Relaxed structures from a DFT study of Zn substituting for Al at the coincidence interface of Al-terminated θ-CuAl2(001) with two sheets of graphene

They can include metastable forms and reference structures, such as a clean host or a free molecule. Learned potentials proposed many of the starting structures, and made any amorphous part.

A periodic cell (Al59C80Cu30Zn), relaxed in r2SCAN+rVV10 with the first 58 atoms held:
170
Lattice="5.9905 5.9905 0 -11.981 5.9905 0 -0.4196 -0.4196 19.7198" pbc="T T T"
C -1.664 1.918 14.944
C -3.055 2.309 14.935
C 0.729 2.502 14.941
C -0.66 2.914 14.92
C -5.859 3.106 14.927
C -7.25 3.51 14.918
C -1.061 4.307 14.917
C -2.451 4.716 14.936
C -7.655 4.902 14.927
C -9.041 5.315 14.938
C -0.06 5.302 14.94
C -5.254 5.507 14.93
C 3.722 5.499 14.941
C 2.335 5.91 14.925
C -2.864 6.102 14.932
C -4.254 6.506 14.918
C -9.45 6.704 14.92
C -10.842 7.105 14.925
C 1.934 7.302 14.92
C -8.452 7.706 14.935
C 0.545 7.71 14.938
C -4.659 7.897 14.932
C -6.044 8.309 14.936
C -2.257 8.504 14.942
C -8.843 9.097 14.944
C -6.454 9.7 14.917
C -7.846 10.1 14.92
C -5.459 10.701 14.94
C -1.261 0.516 14.996
C 1.737 3.51 14.996
C -3.456 3.708 14.985
C -4.858 4.113 14.963
C 1.332 4.911 14.953
C -6.648 5.902 14.963
C -11.84 6.102 14.953
C -0.46 6.701 14.998
C -1.862 7.109 14.981
C -7.053 7.305 14.985
C -3.652 8.898 14.981
C -4.059 10.301 14.998
Cu -1.098 0.675 17.244
Cu 1.895 3.673 17.244
Cu -3.961 3.789 17.232
Cu -6.971 6.799 17.232
Cu -0.973 6.787 17.231
Cu -3.974 9.788 17.231
Al -3.086 1.701 18.49
Al -6.033 2.825 18.484
Al -0.11 2.755 18.494
Al -7.935 4.728 18.484
Al -1.942 4.727 18.487
Al 3.975 4.66 18.494
Al -10.982 5.792 18.486
Al -4.933 5.828 18.483
Al 1.022 5.769 18.486
Al -9.06 7.675 18.49
Al -3.03 7.73 18.478
Al -6.034 8.819 18.487
Al 1.434 2.111 1.114
Al -1.548 3.217 1.103
Al -5.628 5.136 1.09
Al 0.342 5.125 1.113
Al -8.63 6.23 1.098
Al -2.635 6.23 1.103
Al 3.326 6.207 1.111
Al -4.53 8.124 1.098
Al 1.458 8.126 1.103
Al -7.544 9.216 1.098
Al -1.532 9.226 1.107
Al -5.647 11.106 1.109
Cu -0.613 1.173 2.296
Cu -3.586 4.181 2.289
Cu 2.387 4.167 2.302
Cu -6.584 7.177 2.282
Cu -0.59 7.176 2.293
Cu -3.589 10.171 2.28
Al -2.634 2.146 3.485
Al -5.618 3.215 3.481
Al 0.359 3.204 3.491
Al -7.549 5.143 3.467
Al -1.557 5.145 3.485
Al 4.419 5.139 3.494
Al -10.553 6.209 3.477
Al -4.555 6.21 3.47
Al 1.434 6.206 3.486
Al -8.619 8.14 3.481
Al -2.626 8.138 3.471
Al -5.629 9.213 3.469
Cu -0.602 1.18 4.696
Cu -3.592 4.184 4.687
Cu 2.394 4.177 4.702
Cu -6.588 7.181 4.674
Cu -0.596 7.18 4.691
Cu -3.594 10.168 4.671
Al -5.649 5.13 5.832
Al -8.64 6.236 5.812
Al -2.643 6.228 5.847
Al -4.536 8.126 5.827
Al -1.547 9.231 5.837
Al -4.541 2.138 5.859
Al 1.453 2.133 5.851
Al -1.544 3.231 5.852
Al 0.343 5.133 5.858
Al 3.35 6.226 5.864
Al -7.544 9.215 5.875
Al -5.639 11.119 5.856
Cu -3.603 4.18 7.141
Cu 2.393 4.195 7.149
Cu -6.568 7.173 7.105
Cu -0.601 7.186 7.148
Cu -3.594 10.179 7.115
Cu -0.583 1.181 7.157
Al -2.666 2.111 8.112
Al -5.727 3.318 8.077
Al 0.326 3.266 8.111
Al -1.525 5.103 8.107
Al 4.505 5.068 8.1
Al -7.568 5.181 8.123
Al -10.425 6.307 8.088
Al -4.519 6.258 8.09
Al 1.482 6.267 8.112
Zn -8.632 8.106 8.13
Al -2.688 8.107 8.086
Al -5.634 9.219 8.111
C -1.221 0.583 11.621
C -2.614 0.987 11.619
C 1.174 1.183 11.616
C -0.218 1.587 11.62
C 2.177 2.186 11.616
C -3.018 2.38 11.611
C -4.412 2.785 11.611
C -0.622 2.979 11.617
C -2.015 3.384 11.612
C -7.212 3.579 11.628
C 1.774 3.578 11.619
C -8.604 3.983 11.622
C 0.381 3.983 11.618
C -4.816 4.178 11.62
C 4.17 4.177 11.613
C -6.209 4.582 11.629
C 2.777 4.582 11.617
C -2.42 4.776 11.609
C -3.813 5.181 11.616
C 5.173 5.181 11.617
C -9.009 5.375 11.613
C -0.023 5.375 11.613
C -10.402 5.78 11.611
C -1.416 5.78 11.609
C -6.613 5.974 11.62
C 2.374 5.974 11.615
C -8.006 6.379 11.611
C 0.98 6.379 11.608
C -4.217 6.574 11.62
C -5.61 6.978 11.615
C -1.821 7.174 11.62
C -3.213 7.577 11.625
C -8.411 7.772 11.608
C 0.575 7.772 11.611
C -0.817 8.177 11.62
C -6.015 8.371 11.606
C -7.407 8.775 11.607
C -3.617 8.97 11.621
C -5.011 9.375 11.609
C -5.415 10.768 11.614
Cu -1.042 0.732 19.619
Cu 1.949 3.73 19.622
Cu -3.997 3.767 19.608
Cu -6.995 6.764 19.604
Cu -1.005 6.764 19.612
Cu -3.998 9.755 19.607

A periodic cell (Al59C80Cu30Zn), relaxed in r2SCAN+rVV10 with the first 58 atoms held:
170
Lattice="5.9905 5.9905 0 -11.981 5.9905 0 -0.4196 -0.4196 19.7198" pbc="T T T"
C -1.664 1.918 14.944
C -3.055 2.309 14.935
C 0.729 2.502 14.941
C -0.66 2.914 14.92
C -5.859 3.106 14.927
C -7.25 3.51 14.918
C -1.061 4.307 14.917
C -2.451 4.716 14.936
C -7.655 4.902 14.927
C -9.041 5.315 14.938
C -0.06 5.302 14.94
C -5.254 5.507 14.93
C 3.722 5.499 14.941
C 2.335 5.91 14.925
C -2.864 6.102 14.932
C -4.254 6.506 14.918
C -9.45 6.704 14.92
C -10.842 7.105 14.925
C 1.934 7.302 14.92
C -8.452 7.706 14.935
C 0.545 7.71 14.938
C -4.659 7.897 14.932
C -6.044 8.309 14.936
C -2.257 8.504 14.942
C -8.843 9.097 14.944
C -6.454 9.7 14.917
C -7.846 10.1 14.92
C -5.459 10.701 14.94
C -1.261 0.516 14.996
C 1.737 3.51 14.996
C -3.456 3.708 14.985
C -4.858 4.113 14.963
C 1.332 4.911 14.953
C -6.648 5.902 14.963
C -11.84 6.102 14.953
C -0.46 6.701 14.998
C -1.862 7.109 14.981
C -7.053 7.305 14.985
C -3.652 8.898 14.981
C -4.059 10.301 14.998
Cu -1.098 0.675 17.244
Cu 1.895 3.673 17.244
Cu -3.961 3.789 17.232
Cu -6.971 6.799 17.232
Cu -0.973 6.787 17.231
Cu -3.974 9.788 17.231
Al -3.086 1.701 18.49
Al -6.033 2.825 18.484
Al -0.11 2.755 18.494
Al -7.935 4.728 18.484
Al -1.942 4.727 18.487
Al 3.975 4.66 18.494
Al -10.982 5.792 18.486
Al -4.933 5.828 18.483
Al 1.022 5.769 18.486
Al -9.06 7.675 18.49
Al -3.03 7.73 18.478
Al -6.034 8.819 18.487
Al 1.435 2.108 1.111
Al -1.545 3.215 1.098
Al -5.632 5.136 1.088
Al 0.342 5.119 1.108
Al -8.629 6.228 1.102
Al -2.641 6.234 1.097
Al 3.332 6.2 1.115
Al -4.533 8.128 1.103
Al 1.462 8.119 1.099
Al -7.544 9.214 1.104
Al -1.535 9.228 1.107
Al -5.644 11.105 1.113
Cu -0.608 1.168 2.298
Cu -3.59 4.179 2.277
Cu 2.389 4.16 2.3
Cu -6.584 7.178 2.288
Cu -0.592 7.174 2.282
Cu -3.592 10.17 2.292
Al -2.63 2.139 3.472
Al -5.623 3.214 3.468
Al 0.358 3.203 3.488
Al -7.552 5.145 3.478
Al -1.558 5.141 3.465
Al 4.401 5.152 3.522
Al -10.552 6.204 3.482
Al -4.556 6.209 3.466
Al 1.435 6.198 3.477
Al -8.622 8.131 3.481
Al -2.628 8.137 3.469
Al -5.634 9.215 3.483
Cu -0.59 1.187 4.698
Cu -3.594 4.174 4.666
Cu 2.378 4.158 4.699
Cu -6.586 7.173 4.684
Cu -0.598 7.174 4.673
Cu -3.593 10.162 4.689
Al -4.522 2.107 5.822
Al -1.546 3.232 5.835
Al -5.645 5.119 5.826
Al 0.339 5.129 5.843
Al -8.632 6.216 5.848
Al -2.646 6.219 5.82
Zn 3.31 6.249 5.822
Al -7.545 9.222 5.847
Al -1.539 9.217 5.839
Al -5.647 11.12 5.847
Al 1.451 2.12 5.867
Al -4.541 8.115 5.851
Cu -0.575 1.2 7.148
Cu -3.594 4.16 7.104
Cu -6.578 7.169 7.136
Cu -0.588 7.173 7.117
Cu -3.588 10.149 7.142
Cu 2.376 4.15 7.15
Al -2.669 2.089 8.079
Al -5.645 3.238 8.089
Al 0.253 3.32 8.084
Al -7.49 5.084 8.091
Al 4.433 5.135 8.059
Al -1.585 5.158 8.124
Al -10.493 6.227 8.111
Al -4.51 6.216 8.086
Al 1.495 6.246 8.081
Al -8.656 8.071 8.105
Al -2.675 8.057 8.076
Al -5.701 9.277 8.088
C -1.283 0.541 11.617
C 1.112 1.141 11.611
C -0.28 1.545 11.614
C 2.115 2.144 11.614
C -3.08 2.337 11.608
C -4.474 2.742 11.609
C -0.684 2.937 11.612
C -2.077 3.341 11.607
C -7.274 3.536 11.624
C 1.712 3.536 11.617
C 0.319 3.941 11.614
C -4.878 4.135 11.618
C 4.108 4.135 11.612
C -6.271 4.539 11.626
C 2.716 4.539 11.614
C -2.482 4.734 11.605
C -3.875 5.139 11.613
C 5.112 5.139 11.614
C -9.07 5.333 11.608
C -0.085 5.333 11.61
C -10.464 5.738 11.604
C -1.478 5.738 11.606
C -6.674 5.932 11.618
C 2.312 5.932 11.612
C -8.067 6.336 11.609
C 0.919 6.336 11.606
C -4.279 6.531 11.618
C -5.671 6.935 11.614
C 3.315 6.935 11.616
C -1.883 7.131 11.617
C -3.275 7.535 11.623
C -8.472 7.729 11.607
C 0.514 7.73 11.608
C -0.879 8.134 11.617
C -6.076 8.328 11.606
C -7.468 8.733 11.607
C -3.679 8.927 11.617
C -5.072 9.332 11.607
C -2.675 9.931 11.617
C -5.477 10.725 11.61
Cu -1.041 0.73 19.62
Cu 1.951 3.729 19.621
Cu -3.998 3.766 19.603
Cu -6.996 6.764 19.606
Cu -1.005 6.764 19.608
Cu -3.997 9.756 19.612

A periodic cell (Al59C80Cu30Zn), relaxed in r2SCAN+rVV10 with the first 58 atoms held:
170
Lattice="5.9905 5.9905 0 -11.981 5.9905 0 -0.4196 -0.4196 19.7198" pbc="T T T"
C -1.664 1.918 14.944
C -3.055 2.309 14.935
C 0.729 2.502 14.941
C -0.66 2.914 14.92
C -5.859 3.106 14.927
C -7.25 3.51 14.918
C -1.061 4.307 14.917
C -2.451 4.716 14.936
C -7.655 4.902 14.927
C -9.041 5.315 14.938
C -0.06 5.302 14.94
C -5.254 5.507 14.93
C 3.722 5.499 14.941
C 2.335 5.91 14.925
C -2.864 6.102 14.932
C -4.254 6.506 14.918
C -9.45 6.704 14.92
C -10.842 7.105 14.925
C 1.934 7.302 14.92
C -8.452 7.706 14.935
C 0.545 7.71 14.938
C -4.659 7.897 14.932
C -6.044 8.309 14.936
C -2.257 8.504 14.942
C -8.843 9.097 14.944
C -6.454 9.7 14.917
C -7.846 10.1 14.92
C -5.459 10.701 14.94
C -1.261 0.516 14.996
C 1.737 3.51 14.996
C -3.456 3.708 14.985
C -4.858 4.113 14.963
C 1.332 4.911 14.953
C -6.648 5.902 14.963
C -11.84 6.102 14.953
C -0.46 6.701 14.998
C -1.862 7.109 14.981
C -7.053 7.305 14.985
C -3.652 8.898 14.981
C -4.059 10.301 14.998
Cu -1.098 0.675 17.244
Cu 1.895 3.673 17.244
Cu -3.961 3.789 17.232
Cu -6.971 6.799 17.232
Cu -0.973 6.787 17.231
Cu -3.974 9.788 17.231
Al -3.086 1.701 18.49
Al -6.033 2.825 18.484
Al -0.11 2.755 18.494
Al -7.935 4.728 18.484
Al -1.942 4.727 18.487
Al 3.975 4.66 18.494
Al -10.982 5.792 18.486
Al -4.933 5.828 18.483
Al 1.022 5.769 18.486
Al -9.06 7.675 18.49
Al -3.03 7.73 18.478
Al -6.034 8.819 18.487
Al 1.436 2.11 1.111
Al -1.547 3.215 1.098
Al -5.631 5.134 1.089
Al 0.339 5.122 1.109
Al -8.628 6.227 1.103
Al -2.637 6.232 1.102
Al 3.326 6.208 1.109
Al -4.53 8.125 1.103
Al 1.455 8.125 1.104
Al -7.543 9.213 1.099
Al -1.534 9.225 1.11
Al -5.642 11.102 1.111
Cu -0.61 1.169 2.292
Cu -3.587 4.179 2.283
Cu 2.387 4.165 2.293
Cu -6.582 7.174 2.287
Cu -0.592 7.173 2.293
Cu -3.587 10.169 2.296
Al -2.633 2.142 3.473
Al -5.621 3.21 3.484
Al 0.358 3.204 3.484
Al -7.552 5.144 3.485
Al -1.559 5.144 3.482
Al 4.421 5.132 3.486
Al -10.548 6.204 3.48
Al -4.554 6.207 3.47
Al 1.43 6.205 3.48
Al -8.624 8.132 3.474
Al -2.625 8.136 3.48
Al -5.619 9.202 3.483
Cu -0.599 1.176 4.685
Cu -3.59 4.173 4.677
Cu 2.387 4.175 4.686
Cu -6.596 7.174 4.682
Cu -0.6 7.172 4.694
Cu -3.592 10.168 4.697
Al 1.459 2.119 5.843
Al -1.543 3.23 5.837
Al -5.651 5.122 5.814
Al -2.653 6.218 5.848
Al 3.336 6.231 5.841
Al -4.543 8.11 5.847
Al -7.539 9.229 5.835
Al -5.642 11.115 5.846
Al -4.557 2.143 5.87
Al 0.339 5.13 5.852
Al -8.623 6.206 5.882
Al -1.549 9.22 5.851
Cu -0.59 1.181 7.134
Cu -3.601 4.17 7.13
Cu 2.392 4.185 7.134
Cu -6.588 7.197 7.117
Cu -3.605 10.147 7.145
Cu -0.608 7.185 7.161
Al -2.653 2.111 8.102
Al -5.748 3.345 8.085
Al 0.321 3.258 8.095
Zn -7.537 5.146 8.141
Al -1.53 5.097 8.104
Al 4.466 5.106 8.099
Al -10.487 6.247 8.099
Al -4.588 6.19 8.129
Al 1.489 6.271 8.096
Al -2.732 8.044 8.094
Al -8.66 8.108 8.099
Al -5.674 9.246 8.108
C -0.386 1.353 11.616
C -1.779 1.757 11.617
C 0.617 2.357 11.616
C -4.579 2.553 11.616
C -5.973 2.957 11.614
C -2.183 3.152 11.616
C -3.576 3.556 11.616
C 0.212 3.75 11.618
C -1.18 4.154 11.62
C -6.377 4.35 11.618
C 2.608 4.349 11.616
C -7.769 4.754 11.611
C 1.216 4.753 11.616
C -3.98 4.948 11.616
C -5.374 5.352 11.617
C 3.612 5.353 11.617
C -10.569 5.548 11.612
C -1.584 5.548 11.614
C -11.963 5.952 11.616
C -2.978 5.952 11.619
C -8.174 6.147 11.611
C 0.812 6.147 11.614
C -9.566 6.551 11.616
C -0.581 6.552 11.614
C -5.778 6.746 11.615
C 3.208 6.746 11.621
C -7.17 7.15 11.613
C 1.816 7.15 11.62
C -3.382 7.344 11.621
C -4.774 7.748 11.618
C -9.971 7.944 11.62
C -0.985 7.944 11.613
C -2.378 8.348 11.613
C -7.574 8.543 11.614
C -8.969 8.947 11.616
C -5.178 9.142 11.613
C -6.572 9.546 11.619
C -2.783 9.742 11.61
C -4.174 10.145 11.611
C -6.976 10.939 11.619
Cu -1.041 0.73 19.618
Cu 1.95 3.73 19.618
Cu -3.998 3.766 19.606
Cu -6.995 6.763 19.607
Cu -1.005 6.763 19.611
Cu -3.997 9.755 19.614

A periodic cell (Al59C80Cu30Zn), relaxed in r2SCAN+rVV10 with the first 58 atoms held:
170
Lattice="5.9905 5.9905 0 -11.981 5.9905 0 -0.4196 -0.4196 19.7198" pbc="T T T"
C -1.664 1.918 14.944
C -3.055 2.309 14.935
C 0.729 2.502 14.941
C -0.66 2.914 14.92
C -5.859 3.106 14.927
C -7.25 3.51 14.918
C -1.061 4.307 14.917
C -2.451 4.716 14.936
C -7.655 4.902 14.927
C -9.041 5.315 14.938
C -0.06 5.302 14.94
C -5.254 5.507 14.93
C 3.722 5.499 14.941
C 2.335 5.91 14.925
C -2.864 6.102 14.932
C -4.254 6.506 14.918
C -9.45 6.704 14.92
C -10.842 7.105 14.925
C 1.934 7.302 14.92
C -8.452 7.706 14.935
C 0.545 7.71 14.938
C -4.659 7.897 14.932
C -6.044 8.309 14.936
C -2.257 8.504 14.942
C -8.843 9.097 14.944
C -6.454 9.7 14.917
C -7.846 10.1 14.92
C -5.459 10.701 14.94
C -1.261 0.516 14.996
C 1.737 3.51 14.996
C -3.456 3.708 14.985
C -4.858 4.113 14.963
C 1.332 4.911 14.953
C -6.648 5.902 14.963
C -11.84 6.102 14.953
C -0.46 6.701 14.998
C -1.862 7.109 14.981
C -7.053 7.305 14.985
C -3.652 8.898 14.981
C -4.059 10.301 14.998
Cu -1.098 0.675 17.244
Cu 1.895 3.673 17.244
Cu -3.961 3.789 17.232
Cu -6.971 6.799 17.232
Cu -0.973 6.787 17.231
Cu -3.974 9.788 17.231
Al -3.086 1.701 18.49
Al -6.033 2.825 18.484
Al -0.11 2.755 18.494
Al -7.935 4.728 18.484
Al -1.942 4.727 18.487
Al 3.975 4.66 18.494
Al -10.982 5.792 18.486
Al -4.933 5.828 18.483
Al 1.022 5.769 18.486
Al -9.06 7.675 18.49
Al -3.03 7.73 18.478
Al -6.034 8.819 18.487
Al 1.433 2.111 1.117
Al -1.547 3.212 1.104
Al -5.63 5.134 1.087
Al 0.344 5.118 1.112
Al -8.629 6.232 1.098
Al -2.637 6.231 1.101
Al 3.33 6.202 1.116
Al -4.531 8.126 1.1
Al 1.462 8.122 1.098
Al -7.546 9.213 1.104
Al -1.531 9.228 1.105
Al -5.646 11.107 1.111
Cu -0.61 1.17 2.307
Cu -3.587 4.178 2.287
Cu 2.389 4.162 2.308
Cu -6.584 7.176 2.286
Cu -0.586 7.172 2.281
Cu -3.589 10.176 2.28
Al -2.631 2.143 3.487
Al -5.62 3.214 3.472
Al 0.364 3.198 3.505
Al -7.544 5.142 3.472
Al -1.554 5.139 3.472
Al 4.417 5.137 3.505
Al -10.552 6.21 3.483
Al -4.558 6.204 3.472
Al 1.44 6.202 3.483
Al -8.618 8.133 3.487
Al -2.625 8.138 3.463
Al -5.625 9.209 3.47
Cu -0.604 1.175 4.713
Cu -3.594 4.179 4.681
Cu 2.394 4.168 4.713
Cu -6.583 7.168 4.681
Cu -0.595 7.173 4.67
Cu -3.589 10.169 4.669
Al -4.54 2.122 5.835
Al 0.341 5.128 5.849
Al -8.64 6.224 5.834
Al -2.65 6.228 5.817
Al -4.534 8.114 5.815
Al -1.538 9.222 5.831
Al -5.638 11.106 5.848
Al 1.438 2.131 5.887
Al -1.548 3.229 5.856
Al -5.631 5.135 5.871
Al 3.348 6.208 5.887
Al -7.53 9.211 5.856
Cu -3.598 4.164 7.117
Cu -6.598 7.165 7.119
Cu -0.608 7.177 7.114
Cu -3.586 10.156 7.111
Cu -0.601 1.182 7.184
Cu 2.401 4.171 7.183
Al -2.708 2.103 8.107
Al -5.672 3.25 8.091
Al 0.249 3.334 8.094
Al 4.554 5.021 8.094
Al -7.515 5.094 8.093
Al -1.608 5.174 8.14
Al -10.498 6.217 8.113
Zn -4.499 6.258 8.103
Al 1.445 6.252 8.115
Al -8.66 8.06 8.11
Al -2.708 8.06 8.076
Al -5.587 9.154 8.141
C -1.294 0.561 11.617
C 1.102 1.161 11.612
C -0.29 1.564 11.615
C 2.105 2.163 11.614
C -3.091 2.357 11.607
C -4.484 2.762 11.607
C -0.695 2.956 11.613
C -2.087 3.36 11.607
C -7.284 3.556 11.623
C 1.702 3.556 11.617
C 0.309 3.96 11.616
C -4.889 4.155 11.613
C 4.098 4.154 11.612
C -6.281 4.559 11.623
C 2.705 4.559 11.615
C -2.493 4.753 11.603
C -3.885 5.158 11.608
C 5.101 5.158 11.613
C -9.08 5.352 11.608
C -0.095 5.352 11.612
C -10.474 5.757 11.605
C -1.488 5.757 11.605
C -6.684 5.951 11.614
C 2.302 5.951 11.613
C -8.078 6.355 11.607
C 0.908 6.356 11.606
C -4.289 6.551 11.613
C -5.681 6.954 11.609
C 3.305 6.954 11.616
C -1.893 7.151 11.617
C -3.285 7.554 11.62
C -8.483 7.749 11.606
C 0.503 7.749 11.608
C -0.89 8.154 11.617
C -6.086 8.347 11.603
C -7.479 8.752 11.606
C -3.689 8.947 11.617
C -5.082 9.351 11.606
C -2.686 9.95 11.618
C -5.487 10.744 11.611
Cu -1.041 0.731 19.623
Cu 1.95 3.729 19.625
Cu -3.997 3.766 19.607
Cu -6.995 6.765 19.606
Cu -1.004 6.763 19.607
Cu -3.997 9.757 19.607

A periodic cell (Al59C80Cu30Zn), relaxed in r2SCAN+rVV10 with the first 58 atoms held:
170
Lattice="5.9905 5.9905 0 -11.981 5.9905 0 -0.4196 -0.4196 19.7198" pbc="T T T"
C -1.664 1.918 14.944
C -3.055 2.309 14.935
C 0.729 2.502 14.941
C -0.66 2.914 14.92
C -5.859 3.106 14.927
C -7.25 3.51 14.918
C -1.061 4.307 14.917
C -2.451 4.716 14.936
C -7.655 4.902 14.927
C -9.041 5.315 14.938
C -0.06 5.302 14.94
C -5.254 5.507 14.93
C 3.722 5.499 14.941
C 2.335 5.91 14.925
C -2.864 6.102 14.932
C -4.254 6.506 14.918
C -9.45 6.704 14.92
C -10.842 7.105 14.925
C 1.934 7.302 14.92
C -8.452 7.706 14.935
C 0.545 7.71 14.938
C -4.659 7.897 14.932
C -6.044 8.309 14.936
C -2.257 8.504 14.942
C -8.843 9.097 14.944
C -6.454 9.7 14.917
C -7.846 10.1 14.92
C -5.459 10.701 14.94
C -1.261 0.516 14.996
C 1.737 3.51 14.996
C -3.456 3.708 14.985
C -4.858 4.113 14.963
C 1.332 4.911 14.953
C -6.648 5.902 14.963
C -11.84 6.102 14.953
C -0.46 6.701 14.998
C -1.862 7.109 14.981
C -7.053 7.305 14.985
C -3.652 8.898 14.981
C -4.059 10.301 14.998
Cu -1.098 0.675 17.244
Cu 1.895 3.673 17.244
Cu -3.961 3.789 17.232
Cu -6.971 6.799 17.232
Cu -0.973 6.787 17.231
Cu -3.974 9.788 17.231
Al -3.086 1.701 18.49
Al -6.033 2.825 18.484
Al -0.11 2.755 18.494
Al -7.935 4.728 18.484
Al -1.942 4.727 18.487
Al 3.975 4.66 18.494
Al -10.982 5.792 18.486
Al -4.933 5.828 18.483
Al 1.022 5.769 18.486
Al -9.06 7.675 18.49
Al -3.03 7.73 18.478
Al -6.034 8.819 18.487
Al 1.434 2.112 1.116
Al -1.544 3.214 1.102
Al -5.631 5.132 1.087
Al 0.345 5.121 1.113
Al -8.631 6.23 1.097
Al -2.636 6.228 1.102
Al 3.331 6.204 1.117
Al -4.529 8.124 1.1
Al 1.46 8.121 1.1
Al -7.545 9.215 1.102
Al -1.531 9.226 1.104
Al -5.643 11.108 1.112
Cu -0.608 1.171 2.306
Cu -3.585 4.174 2.281
Cu 2.39 4.163 2.307
Cu -6.585 7.175 2.278
Cu -0.588 7.171 2.289
Cu -3.588 10.172 2.286
Al -2.628 2.139 3.485
Al -5.621 3.213 3.474
Al 0.367 3.2 3.505
Al -7.544 5.141 3.47
Al -1.554 5.136 3.473
Al 4.42 5.139 3.504
Al -10.549 6.207 3.484
Al -4.554 6.205 3.465
Al 1.437 6.201 3.487
Al -8.621 8.133 3.482
Al -2.622 8.139 3.471
Al -5.625 9.206 3.468
Cu -0.596 1.176 4.712
Cu -3.59 4.174 4.674
Cu 2.397 4.174 4.712
Cu -6.586 7.171 4.669
Cu -0.596 7.175 4.682
Cu -3.585 10.165 4.677
Al -4.533 2.128 5.839
Al -5.64 5.124 5.836
Al -8.632 6.23 5.831
Al -2.645 6.228 5.818
Al -4.53 8.115 5.812
Al -7.525 9.212 5.849
Al 1.445 2.135 5.885
Al -1.545 3.231 5.853
Al 0.347 5.128 5.857
Al 3.355 6.213 5.887
Al -1.546 9.211 5.866
Al -5.635 11.108 5.851
Cu -3.596 4.188 7.12
Cu -6.572 7.165 7.115
Cu -0.585 7.177 7.12
Cu -3.585 10.18 7.108
Cu -0.595 1.179 7.182
Cu 2.404 4.174 7.181
Al -2.69 2.121 8.111
Al -5.668 3.264 8.091
Al 0.256 3.322 8.096
Al 4.556 5.014 8.091
Al -7.51 5.109 8.094
Al -1.581 5.179 8.137
Al -10.48 6.235 8.111
Al -4.458 6.301 8.073
Al 1.467 6.265 8.117
Al -8.638 8.074 8.107
Zn -2.67 8.103 8.11
Al -5.564 9.164 8.142
C -1.156 0.559 11.619
C -2.548 0.962 11.617
C -0.153 1.563 11.617
C -2.953 2.356 11.609
C -4.347 2.761 11.611
C -0.558 2.955 11.614
C -1.95 3.36 11.61
C -7.147 3.555 11.623
C 1.839 3.555 11.619
C -8.539 3.958 11.615
C 0.446 3.959 11.615
C -4.751 4.154 11.62
C -6.144 4.558 11.626
C 2.843 4.558 11.617
C -2.355 4.752 11.607
C -3.748 5.157 11.615
C -8.943 5.351 11.608
C 0.042 5.351 11.611
C -10.337 5.756 11.606
C -1.351 5.756 11.605
C 2.439 5.95 11.614
C -6.547 5.95 11.619
C -7.94 6.354 11.61
C 1.045 6.355 11.605
C -4.151 6.55 11.617
C -5.544 6.953 11.614
C -1.756 7.15 11.615
C -10.742 7.15 11.614
C -3.148 7.553 11.619
C -8.345 7.748 11.609
C 0.64 7.749 11.609
C -9.739 8.153 11.617
C -0.752 8.153 11.616
C -5.949 8.346 11.606
C -7.342 8.751 11.61
C -3.551 8.945 11.614
C -4.945 9.35 11.605
C -7.746 10.144 11.615
C -5.35 10.743 11.611
C -6.742 11.147 11.616
Cu -1.041 0.732 19.623
Cu 1.951 3.73 19.624
Cu -3.997 3.765 19.605
Cu -6.995 6.763 19.603
Cu -1.004 6.762 19.611
Cu -3.998 9.755 19.609
